- Cu₂Ga₃ [P3̄m1], +2.25% strain applied along the [0001] axis: PET-OMAD-S (machine-learned potential) lowest optical phonon frequency at Γ (imaginary shown as negative) 79.21 cm-1